Relaxed structures from a DFT study of Cd on Ga's site at the threading screw (c-type) dislocation in GaN (P63mc)

They can include metastable forms and reference structures, such as a clean host or a free molecule. Learned potentials proposed many of the starting structures, and made any amorphous part.

The defect in the dipole's cell (CdGa335N336, charge +1), relaxed in r2SCAN:
672
Lattice="17.5781 -19.2567 2.5678 20.6375 19.2567 -2.5087 0 0 10.3674" pbc="T T T"
N 15.386 13.282 -1.377
N 16.971 10.525 -1.335
N 23.312 10.566 -1.307
N 24.89 13.335 -1.294
N 20.139 10.551 -1.243
N 18.542 13.312 -1.18
N 21.715 13.327 -1.158
N 23.283 16.097 -0.988
Ga 13.753 8.684 -0.915
Ga 26.522 8.742 -0.895
N 20.104 16.086 -0.937
Ga 15.351 11.433 -0.79
Ga 15.35 5.941 -0.662
Ga 24.923 6.002 -0.689
Ga 16.947 8.692 -0.683
Ga 23.329 8.733 -0.673
Ga 24.922 11.484 -0.736
Ga 20.138 8.715 -0.601
Ga 18.537 11.456 -0.614
Ga 21.729 11.473 -0.597
Ga 16.934 14.202 -0.557
Ga 18.549 5.957 -0.514
Ga 21.739 5.977 -0.521
Ga 20.123 14.214 -0.452
Ga 23.316 14.226 -0.508
Ga 23.339 3.242 -0.36
Ga 16.962 3.208 -0.334
Ga 20.156 3.221 -0.288
N 4.244 3.238 -0.249
Ga 18.51 16.956 -0.223
Ga 21.696 16.967 -0.218
Ga 12.2 0.461 0.015
Ga 15.392 0.466 -0.015
Ga 18.582 0.468 -0.005
Ga 21.764 0.48 -0.001
N 32.834 3.261 0.019
N 7.493 3.225 0.059
N 9.262 0.387 0.232
Ga 2.629 2.288 0.236
Ga 23.392 -2.271 0.379
Ga 5.825 2.284 0.354
Ga 34.463 2.28 0.404
N 28.261 -3.195 0.509
Ga 13.828 -2.28 0.476
N 9.053 5.942 0.502
N 31.237 5.987 0.473
Ga 26.589 -2.277 0.645
N 29.603 3.245 0.637
Ga 31.291 2.317 0.692
N 10.621 8.694 0.698
N 29.656 8.743 0.729
Ga 24.981 -5.029 0.788
N 8.945 -3.139 0.771
N 10.742 3.207 0.805
N 7.426 -5.916 0.914
Ga 12.244 -5.015 0.903
Ga 10.633 -2.239 0.933
Ga 9.051 2.382 0.87
Ga 7.393 5.025 0.873
Ga 32.887 5.054 0.856
N 28.068 5.979 0.92
N 12.225 5.936 0.97
N 13.796 8.688 1.041
Ga 10.651 -7.758 1.136
Ga 26.563 -7.804 1.087
N 26.485 8.739 1.06
Ga 28.149 -5.039 1.205
N 31.386 -3.208 1.172
Ga 8.985 7.768 1.151
N 15.392 11.432 1.162
N 24.896 11.502 1.219
N 5.807 -3.158 1.313
N 26.531 3.162 1.317
Ga 29.721 5.055 1.309
N 15.379 5.914 1.295
N 24.915 5.953 1.266
N 16.969 8.681 1.271
N 23.317 8.722 1.281
N 18.552 11.465 1.34
Ga 9.06 -4.976 1.358
N 13.807 3.132 1.433
Ga 10.585 5.016 1.389
N 18.561 5.928 1.44
N 21.741 5.945 1.433
N 20.142 8.706 1.353
N 21.723 11.482 1.356
N 16.969 14.227 1.397
N 23.301 14.256 1.446
Ga 7.476 -7.759 1.492
Ga 29.739 -7.814 1.454
N 34.51 -3.174 1.538
Ga 12.166 7.776 1.538
Ga 28.116 7.821 1.537
N 20.13 14.239 1.502
Ga 29.751 -2.318 1.638
N 28.339 0.347 1.618
N 16.982 3.161 1.623
N 23.354 3.178 1.596
Ga 31.335 -5.078 1.706
N 7.159 -0.367 1.661
N 20.168 3.175 1.668
Ga 13.759 10.522 1.653
Ga 26.521 10.577 1.71
N 18.532 16.996 1.732
N 21.701 17.004 1.737
Ga 5.872 -5.024 1.781
N 4.156 -0.388 1.807
Ga 26.543 5.065 1.803
Ga 15.351 7.774 1.839
Ga 24.934 7.816 1.839
Ga 7.391 -2.248 1.886
N 1.012 -0.407 1.861
N 32.878 -0.391 1.911
N 36.056 -0.411 1.94
N 15.421 0.393 1.941
N 25.008 0.4 1.913
Ga 28.183 2.325 1.851
Ga 13.756 5.021 1.865
Ga 16.954 10.519 1.897
Ga 23.333 10.564 1.923
Ga 15.372 13.243 1.855
Ga 24.924 13.325 1.934
N 29.596 -0.319 2.011
N 12.254 0.288 1.97
N 18.601 0.416 1.951
N 21.794 0.421 1.955
Ga 12.232 2.217 2.048
Ga 18.55 7.786 1.994
Ga 21.742 7.805 1.994
Ga 20.14 10.547 1.988
Ga 16.956 5.037 2.091
Ga 23.346 5.059 2.07
Ga 18.539 13.287 2.05
Ga 21.729 13.305 2.071
Ga 4.242 -2.276 2.188
Ga 32.906 -2.309 2.185
N 2.613 2.351 2.192
Ga 20.153 5.048 2.153
Ga 23.314 16.061 2.239
N 15.397 -16.021 2.317
N 18.605 -16.022 2.256
N 17.023 -2.336 2.271
N 20.217 -2.327 2.253
N 23.421 -2.329 2.335
Ga 8.803 0.343 2.309
Ga 15.387 2.285 2.31
Ga 24.956 2.307 2.257
N 5.801 2.38 2.303
Ga 20.118 16.044 2.292
N 13.84 -2.36 2.428
Ga 18.572 2.297 2.387
Ga 21.762 2.306 2.381
N 34.438 2.339 2.365
N 17.002 -13.285 2.505
N 20.211 -13.286 2.512
N 18.618 -5.07 2.48
N 21.816 -5.066 2.53
N 18.61 -10.547 2.605
N 17.014 -7.808 2.627
N 20.215 -7.808 2.614
N 15.422 -5.076 2.579
N 26.653 -2.352 2.61
Ga 2.594 0.462 2.594
Ga 5.712 0.474 2.585
N 13.8 -13.27 2.656
N 23.424 -13.295 2.692
N 15.407 -10.543 2.682
N 21.816 -10.549 2.684
N 25.012 -5.058 2.742
Ga 13.849 -0.458 2.747
Ga 17.012 -0.453 2.692
Ga 20.19 -0.447 2.691
Ga 23.376 -0.44 2.712
Ga 34.482 0.44 2.72
Ga 31.384 0.541 2.712
Ga 37.649 0.453 2.679
N 31.234 2.419 2.668
Ga 17.014 -16.971 2.812
N 13.815 -7.808 2.791
N 23.415 -7.806 2.756
Ga 26.558 -0.452 2.754
N 8.964 2.269 2.826
N 7.421 5.056 2.826
N 32.849 5.086 2.812
N 25.016 -10.56 2.918
N 12.203 -10.524 2.907
N 12.232 -5.085 2.855
N 10.678 -2.419 2.893
N 26.602 -7.811 3.042
Ga 18.618 -3.201 2.971
Ga 21.802 -3.195 3.008
Ga 4.199 3.21 2.978
Ga 15.421 -14.218 3.131
Ga 18.606 -14.22 3.063
Ga 21.791 -14.223 3.149
N 10.609 -7.762 3.093
Ga 15.446 -3.207 3.061
Ga 10.718 -0.533 3.102
N 9.031 7.76 3.109
Ga 17.017 -11.466 3.237
Ga 20.201 -11.468 3.24
Ga 17.029 -5.958 3.199
Ga 20.208 -5.954 3.179
N 28.201 -5.077 3.162
Ga 24.993 -3.183 3.191
Ga 32.883 3.212 3.243
Ga 15.432 -8.711 3.339
Ga 18.614 -8.712 3.254
Ga 21.795 -8.713 3.322
Ga 23.388 -5.952 3.311
N 9.007 -4.985 3.319
Ga 7.376 3.175 3.271
N 29.638 5.04 3.27
Ga 13.833 -11.452 3.387
Ga 23.382 -11.475 3.403
N 29.786 -7.811 3.411
N 7.43 -7.746 3.45
Ga 13.854 -5.966 3.379
Ga 12.302 -3.235 3.359
N 10.629 4.966 3.351
Ga 24.972 -8.724 3.541
N 29.921 -2.501 3.54
N 12.207 7.746 3.495
N 28.069 7.803 3.494
Ga 12.24 -8.691 3.566
Ga 26.552 -5.971 3.615
N 13.792 10.521 3.608
Ga 10.655 -11.445 3.678
Ga 10.654 -5.924 3.721
N 31.414 -5.098 3.655
N 5.839 -4.975 3.739
Ga 8.979 5.916 3.726
Ga 31.296 5.962 3.698
N 26.486 10.571 3.665
Ga 28.182 -3.266 3.755
N 7.423 -2.168 3.845
N 27.978 2.24 3.78
N 13.801 4.982 3.822
N 26.471 5.039 3.755
N 15.381 7.759 3.794
N 24.899 7.804 3.792
N 16.967 10.532 3.849
N 15.373 13.299 3.806
Ga 9.063 -8.68 3.896
Ga 28.15 -8.729 3.875
Ga 29.657 3.222 3.881
N 18.558 7.777 3.946
N 21.729 7.795 3.947
Ga 10.573 8.686 3.925
N 20.136 10.554 3.942
N 23.311 10.566 3.877
N 24.889 13.334 3.89
Ga 9.076 -3.159 3.976
N 12.245 2.175 3.993
Ga 10.566 3.132 3.997
N 16.974 5.009 4.045
N 23.313 5.037 4.023
Ga 29.703 8.733 3.957
N 18.534 13.319 4.006
N 21.713 13.329 4.026
Ga 29.751 -5.99 4.052
Ga 7.474 -5.921 4.142
N 32.972 -2.268 4.134
N 4.245 -2.23 4.144
N 20.148 5.025 4.106
Ga 28.111 5.984 4.148
Ga 29.738 -0.713 4.154
N 24.883 2.275 4.208
Ga 12.156 5.923 4.197
N 20.098 16.09 4.248
N 23.28 16.098 4.196
N 15.39 2.245 4.264
N 18.568 2.263 4.341
N 21.737 2.273 4.334
Ga 13.752 8.688 4.269
Ga 26.521 8.738 4.288
Ga 31.397 -3.325 4.44
Ga 15.346 11.445 4.391
Ga 24.922 11.483 4.448
Ga 5.889 -3.17 4.538
N 2.632 0.501 4.547
N 5.84 0.534 4.517
Ga 26.508 3.255 4.542
Ga 15.349 5.943 4.522
Ga 24.924 5.992 4.493
Ga 16.944 8.697 4.5
Ga 23.329 8.732 4.51
N 16.983 -0.49 4.646
N 20.165 -0.484 4.645
N 37.655 0.491 4.634
Ga 20.136 8.718 4.583
Ga 18.533 11.461 4.57
Ga 21.728 11.474 4.587
Ga 16.923 14.214 4.627
N 13.78 -0.507 4.703
N 23.318 -0.483 4.664
N 26.395 -0.483 4.702
N 31.288 0.407 4.674
N 34.47 0.479 4.676
Ga 13.747 3.195 4.655
Ga 18.546 5.96 4.669
Ga 21.736 5.979 4.662
Ga 20.119 14.217 4.732
Ga 23.314 14.226 4.676
N 16.999 -16.917 4.769
Ga 34.514 -3.23 4.771
Ga 16.958 3.21 4.85
Ga 23.33 3.245 4.822
N 18.603 -3.227 4.926
Ga 7.501 -0.401 4.9
Ga 28 0.503 4.902
N 4.243 3.237 4.935
Ga 20.149 3.224 4.895
N 18.6 -14.175 5.017
N 15.395 -3.229 5.017
N 21.805 -3.226 4.964
Ga 4.249 -0.448 5.041
Ga 18.5 16.962 4.962
Ga 21.692 16.968 4.967
N 15.401 -14.179 5.086
N 21.798 -14.169 5.102
N 20.213 -5.966 5.133
N 25.009 -3.23 5.147
Ga 1.046 -0.46 5.09
Ga 32.873 -0.504 5.129
N 10.463 -0.404 5.084
N 17.004 -11.441 5.191
N 20.207 -11.44 5.193
N 18.609 -8.703 5.207
N 17.007 -5.965 5.153
Ga 36.073 -0.474 5.17
Ga 12.198 0.461 5.199
Ga 15.388 0.466 5.169
Ga 18.571 0.469 5.179
Ga 21.739 0.481 5.183
Ga 24.871 0.516 5.158
N 7.492 3.224 5.242
N 32.808 3.217 5.202
N 13.804 -11.435 5.342
N 15.405 -8.7 5.293
N 21.814 -8.709 5.276
N 13.796 -5.957 5.335
N 23.417 -5.971 5.267
N 12.167 -3.201 5.323
N 23.409 -11.455 5.357
N 9.261 0.386 5.416
Ga 2.627 2.287 5.42
Ga 15.416 -16.056 5.543
Ga 18.599 -16.05 5.485
N 12.199 -8.692 5.523
N 25.013 -8.727 5.497
Ga 17.009 -2.283 5.501
Ga 20.194 -2.28 5.481
Ga 5.824 2.284 5.538
N 10.608 -11.452 5.634
N 26.613 -5.971 5.572
Ga 23.375 -2.27 5.558
Ga 34.458 2.265 5.587
Ga 17.012 -13.299 5.734
Ga 20.192 -13.297 5.741
N 10.589 -5.927 5.681
Ga 18.611 -5.035 5.71
N 28.233 -3.186 5.698
Ga 13.826 -2.281 5.66
N 9.052 5.94 5.686
N 31.233 5.977 5.655
Ga 18.607 -10.544 5.836
N 28.197 -8.737 5.832
Ga 20.203 -7.79 5.844
Ga 15.427 -5.034 5.81
Ga 21.795 -5.035 5.759
Ga 26.545 -2.268 5.804
N 29.588 3.219 5.825
Ga 13.837 -13.29 5.885
Ga 23.375 -13.308 5.918
Ga 15.426 -10.54 5.913
Ga 21.791 -10.548 5.913
N 9.018 -8.69 5.852
Ga 17.019 -7.788 5.858
Ga 31.267 2.248 5.854
N 10.619 8.69 5.881
N 29.657 8.74 5.913
Ga 13.834 -7.783 6.022
Ga 23.387 -7.797 5.985
N 29.788 -5.963 6.006
Ga 24.971 -5.035 5.972
N 8.944 -3.139 5.955
N 10.741 3.207 5.989
Ga 32.874 5.031 6.039
Ga 24.976 -10.566 6.145
Ga 12.241 -10.532 6.134
N 7.425 -5.918 6.098
Ga 12.243 -5.016 6.087
Ga 10.632 -2.239 6.117
Ga 9.05 2.381 6.053
Ga 7.392 5.024 6.056
N 28.068 5.975 6.102
N 12.225 5.935 6.154
N 13.795 8.686 6.224
N 26.486 8.739 6.243
Ga 10.65 -7.76 6.32
Ga 26.562 -7.803 6.269
Ga 8.984 7.766 6.335
N 15.395 11.424 6.344
Ga 28.14 -5.029 6.385
N 31.36 -3.159 6.363
N 24.907 5.962 6.448
N 24.896 11.502 6.403
Ga 9.06 -4.977 6.542
N 5.805 -3.159 6.497
N 26.5 3.186 6.503
Ga 29.72 5.046 6.487
N 15.378 5.913 6.479
N 16.969 8.679 6.454
N 20.141 8.708 6.537
N 23.315 8.726 6.464
N 18.55 11.468 6.524
N 21.722 11.484 6.54
Ga 29.738 -7.806 6.638
N 13.805 3.132 6.616
Ga 10.584 5.015 6.573
N 18.559 5.929 6.624
N 21.737 5.948 6.617
N 16.963 14.235 6.582
N 23.301 14.257 6.63
Ga 7.475 -7.761 6.676
N 34.492 -3.156 6.731
Ga 12.165 7.774 6.721
Ga 28.117 7.819 6.719
N 20.128 14.242 6.685
Ga 29.701 -2.202 6.777
N 7.157 -0.367 6.845
N 16.98 3.161 6.807
N 23.342 3.185 6.78
Ga 13.758 10.52 6.836
Ga 31.32 -5.042 6.885
N 28.195 0.39 6.889
N 20.163 3.176 6.852
Ga 26.521 10.576 6.893
N 18.524 17 6.916
N 21.698 17.004 6.921
Ga 5.871 -5.025 6.965
N 1.005 -0.406 7.046
N 4.154 -0.388 6.991
Ga 28.144 2.329 6.966
Ga 13.756 5.02 7.048
Ga 26.534 5.074 6.976
Ga 15.351 7.773 7.022
Ga 24.932 7.821 7.021
Ga 15.378 13.23 7.038
Ga 7.39 -2.249 7.07
N 36.035 -0.404 7.128
N 32.802 -0.346 7.113
N 15.419 0.393 7.125
N 18.595 0.416 7.136
N 21.779 0.424 7.141
N 24.964 0.42 7.12
Ga 16.956 10.515 7.08
Ga 23.332 10.566 7.106
Ga 24.923 13.325 7.118
N 12.253 0.288 7.154
Ga 12.232 2.217 7.233
Ga 18.55 7.785 7.177
Ga 21.74 7.807 7.178
Ga 20.139 10.549 7.171
Ga 18.536 13.291 7.233
N 29.421 -0.275 7.334
Ga 16.955 5.036 7.275
Ga 20.151 5.049 7.337
Ga 23.342 5.064 7.253
Ga 21.727 13.307 7.255
N 18.603 -16.023 7.44
Ga 4.24 -2.276 7.372
N 20.21 -2.327 7.437
Ga 32.875 -2.276 7.369
Ga 24.945 2.322 7.44
N 2.612 2.352 7.375
Ga 23.312 16.062 7.423
N 15.389 -16.028 7.5
N 17.02 -2.336 7.455
N 23.407 -2.326 7.517
Ga 8.801 0.342 7.493
Ga 15.386 2.285 7.494
N 5.8 2.38 7.487
N 34.435 2.35 7.545
Ga 20.113 16.046 7.474
N 13.838 -2.36 7.612
Ga 18.57 2.298 7.571
Ga 21.757 2.308 7.564
N 16.998 -13.288 7.689
N 20.209 -13.287 7.696
N 18.615 -5.071 7.664
N 21.81 -5.066 7.714
N 13.79 -13.286 7.841
N 18.607 -10.549 7.789
N 17.011 -7.811 7.811
N 20.212 -7.809 7.798
N 15.42 -5.078 7.763
N 26.619 -2.341 7.781
Ga 2.59 0.463 7.777
Ga 5.71 0.474 7.768
N 31.223 2.44 7.836
N 23.422 -13.297 7.875
N 21.814 -10.551 7.868
N 15.403 -10.548 7.866
N 23.411 -7.808 7.94
N 25.002 -5.058 7.928
Ga 13.848 -0.459 7.931
Ga 17.009 -0.454 7.876
Ga 20.184 -0.447 7.876
Ga 23.365 -0.437 7.893
Ga 26.567 -0.426 7.865
Ga 34.445 0.451 7.896
Ga 37.638 0.455 7.863
Ga 17.01 -16.973 7.995
N 13.813 -7.81 7.975
N 12.232 -5.086 8.039
Ga 31.244 0.553 7.953
N 8.964 2.269 8.01
N 7.42 5.056 8.01
N 32.848 5.09 7.992
N 25.013 -10.565 8.101
N 12.201 -10.529 8.09
N 10.677 -2.419 8.077
Ga 18.604 -14.221 8.247
N 26.592 -7.825 8.224
Ga 15.444 -3.208 8.245
Ga 18.615 -3.202 8.155
Ga 21.796 -3.195 8.191
Ga 4.198 3.21 8.162
Ga 15.417 -14.223 8.315
Ga 21.789 -14.225 8.332
N 10.609 -7.764 8.277
N 28.171 -5.117 8.339
Ga 10.717 -0.533 8.286
N 9.031 7.759 8.293
Ga 17.015 -11.469 8.421
Ga 20.199 -11.469 8.424
Ga 18.612 -8.713 8.438
Ga 17.027 -5.959 8.383
Ga 20.205 -5.955 8.362
Ga 24.983 -3.177 8.367
Ga 32.88 3.213 8.424
N 29.643 5.065 8.446
Ga 15.43 -8.715 8.523
Ga 21.793 -8.714 8.506
Ga 23.381 -5.953 8.494
N 9.007 -4.986 8.502
Ga 12.301 -3.236 8.543
Ga 7.376 3.175 8.455
N 10.629 4.965 8.535
Ga 13.829 -11.461 8.571
Ga 23.38 -11.478 8.587
N 29.783 -7.818 8.594
N 7.431 -7.747 8.633
Ga 13.853 -5.968 8.563
N 29.873 -2.643 8.644
Ga 12.24 -8.694 8.75
Ga 24.965 -8.732 8.724
N 12.206 7.744 8.679
N 28.071 7.811 8.676
Ga 26.533 -5.99 8.798
N 31.42 -5.13 8.831
N 13.793 10.516 8.792
N 26.486 10.574 8.849
Ga 10.654 -11.451 8.86
Ga 10.654 -5.925 8.905
N 5.839 -4.975 8.923
Ga 28.14 -3.3 8.892
N 28.01 2.315 8.935
N 26.476 5.061 8.934
Ga 8.979 5.916 8.91
Ga 31.303 5.974 8.882
N 7.423 -2.169 9.028
Ga 29.701 3.258 9.05
N 13.802 4.98 9.006
N 15.382 7.756 8.978
N 24.9 7.809 8.976
Ga 9.063 -8.682 9.079
Ga 28.146 -8.733 9.058
N 18.56 7.773 9.13
N 21.731 7.793 9.131
Ga 10.572 8.684 9.109
Ga 29.706 8.738 9.14
Ga 29.741 -5.995 9.227
Ga 9.076 -3.159 9.16
N 12.246 2.174 9.178
Ga 10.567 3.131 9.181
N 16.976 5.007 9.229
N 23.32 5.036 9.207
Ga 7.474 -5.921 9.325
N 4.244 -2.23 9.328
N 32.936 -2.242 9.324
N 20.152 5.022 9.29
Ga 28.119 5.998 9.333
N 15.392 2.244 9.448
N 24.909 2.284 9.397
Ga 12.157 5.921 9.381
N 18.573 2.262 9.525
N 21.75 2.271 9.518
Ga 31.381 -3.364 9.594
Ga 5.889 -3.17 9.722
Cd 29.811 -0.857 9.719
N 2.633 0.501 9.73
N 5.841 0.534 9.701
Ga 26.503 3.307 9.731
N 16.991 -0.49 9.831
N 20.184 -0.482 9.831
N 23.364 -0.481 9.85
N 26.547 -0.443 9.837
N 37.657 0.494 9.817
Ga 13.749 3.194 9.839
Ga 34.498 -3.218 9.948
N 13.783 -0.507 9.887
N 34.479 0.498 9.85
N 31.334 0.607 9.948
N 16.996 -16.915 9.952
N 18.609 -3.225 10.11
N 21.819 -3.221 10.148
Ga 7.502 -0.401 10.084
Ga 27.918 0.789 10.078
N 18.601 -14.174 10.201
N 15.399 -3.228 10.201
Ga 4.25 -0.447 10.225
N 15.402 -14.177 10.27
N 21.798 -14.169 10.286
N 17.009 -5.963 10.337
N 20.217 -5.963 10.317
N 25.041 -3.207 10.333
Ga 1.046 -0.459 10.273
Ga 32.883 -0.46 10.318
Ga 36.074 -0.469 10.348
N 10.464 -0.404 10.268
Ga 24.926 0.509 10.318
N 17.005 -11.44 10.374
N 20.207 -11.439 10.377
N 18.611 -8.702 10.391
N 23.409 -11.454 10.541
N 13.805 -11.433 10.525
N 15.406 -8.699 10.476
N 21.816 -8.706 10.46
N 13.798 -5.955 10.519
N 23.424 -5.964 10.451
N 12.169 -3.2 10.506
Ga 15.415 -16.054 10.727
Ga 18.597 -16.049 10.668
N 12.2 -8.689 10.706
N 25.013 -8.727 10.681
Ga 17.013 -2.283 10.684
Ga 20.202 -2.28 10.665
N 10.611 -11.443 10.816
N 26.616 -5.972 10.759
Ga 17.012 -13.298 10.918
Ga 20.193 -13.297 10.925
N 10.59 -5.925 10.864
Ga 18.614 -5.034 10.894
Ga 21.799 -5.032 10.944
Ga 18.608 -10.543 11.019
N 9.02 -8.686 11.035
N 28.196 -8.74 11.015
Ga 17.021 -7.787 11.041
Ga 20.205 -7.789 11.028
Ga 15.429 -5.033 10.993
Ga 13.837 -13.289 11.066
Ga 23.375 -13.308 11.102
Ga 15.427 -10.539 11.096
Ga 21.792 -10.547 11.097
Ga 13.835 -7.781 11.205
Ga 23.389 -7.793 11.169
N 29.792 -5.973 11.187
Ga 24.976 -10.566 11.33
Ga 12.244 -10.528 11.318
